Calculated properties

[transition-state theory on RPBE with r2SCAN+rVV10's prefactor] a single F adatom on Ir(100) (remark: the same calculation in r2SCAN+rVV10 missed its lab check on barriers): hopping rate per path in the easiest direction at 25 °C = 4.9e+10 s⁻¹, hopping rate per path in the easiest direction at 100 °C = 1.4e+11 s⁻¹